Calculated properties

| Crystal | Space group | Case | expt. | Method | Remark | Result |
|---|---|---|---|---|---|---|
| Pt3Ni3GeSi2 | I-4m2 | at 4 GPa | - | MACE-MPA-0 (machine-learned potential) | - | volume per atom 14.3 Å³/atom |
| Y5As4Te | Immm | - | - | BEEF-vdW | - | theoretical band gap 0.00 eV |
| chalcopyrite CuBSe2 | - | (100)-plane biaxial strain: +0.5% | - | r²SCAN | - | photon energy at which the absorption coefficient reaches 10 μm⁻¹ 2.684 eV; R at 589 nm 30.07 %; refractive index at 589 nm 3.428; optical constant k at λ = 589 nm 0.003; refractive index at 193 nm 2.706; optical constant k at λ = 193 nm 1.745 |
| cesium rubidium osmium oxide CsRbOsO4 | I-4 | - | - | LDA | doubtful | hole eff. mass (directional harmonic avg.) 9.144 m₀ |
| Ba4Ni intermetallic | Pm-3m | - | - | HSE06 | without LO-TO splitting | maximum zone-center phonon frequency (no LO-TO splitting) 91 cm-1 |
| CuBaTeO6 | P-31c | - | - | PBEsol | - | formation energy per atom -1.36 eV atom⁻¹ |
| akimotoite (MgSiO3) | - | +3% biaxial (11-20) strain at constant perpendicular cell length | unstrained MgSiO3 (enstatite, Pbca): band gap 8.8 eV (300 K, normal-incidence specular reflectance) | LDA | - | theoretical band gap 5.46 eV |
| vanadium tin platinum selenide V2SnPt2Se10 | Cm | - | - | r2SCAN+D3(BJ) | - | formation energy per atom -0.58 eV atom⁻¹ |
| BaSr2AsPO8 | R3m | - | - | LDA | - | theoretical band gap 4.34 eV |
| C10H4N2S2 | P-1 | under 2 GPa pressure | - | rVV10 | without LO-TO splitting | maximum zone-center phonon frequency (no LO-TO splitting) 3153 cm-1 |
| In2SbAl2P5 | I-4m2 | with the lattice vectors of In2GaAl2P5 | - | HSE06 | - | theoretical band gap 0.00 eV |
| CrOCl | - | 2D sheet, uniaxial ΔL/L0 = +0.5% along the in-plane direction orthogonal to a shortest lattice vector | - | HSE06 | - | theoretical band gap 3.41 eV |
| ZnPdLa2P2O2 | P-4m2 | - | - | LAK | doubtful: it includes the strain energy of another functional's geometry | formation energy per atom -2.05 eV atom⁻¹ |
| magnesium lead selenide MgPbSe2 | I-42d | - | - | LDA | without LO-TO splitting | maximum zone-center phonon frequency (no LO-TO splitting) 281 cm-1 |
| MoWSSe3 | Pm | -0.8% strain applied along the [010] axis | - | rev-vdW-DF2 | - | volume per atom 19.8 Å³/atom |
| Al2ClBr5 | Pm | - | - | r2SCAN+D3(BJ) | - | volume per atom 32.6 Å³/atom |